Simulation summary

HSE06@PBE run on wurtzite zinc sulphide(10-10) surface, 9.8 Å thick film finished: calculated VBM–CBM gap = 3.51 eV; vs measured: bulk ZnS (2H, P63mc): band gap 3.91 eV (2 K, gap at Gamma)